Computed values

Compound, System, Method, Remark, Mean Fermi velocity ⟨vF⟩ [10⁵ m/s]
alpha-titanium, +1% axial strain in the [1-100] direction, DFT (PBE), doubtful, 2.526